{"compound": "rutile SnO2", "system": "Sb_Sn-Ga_Sn complex, charge +1, spin 1/2, about Cs symmetry, nucleus: Sn with 6 O at 2.03 to 2.21 Å, 2.21 Å from the atom with the most spin", "method": "r2SCAN on HSE06 geometries", "remark": "the isotropic part lacks core polarization", "isotropic component of the tin-119 hyperfine tensor [MHz]": 114, "axial component b of the tin-119 hyperfine tensor (A∥ = A_iso + 2b) [MHz]": 5.50}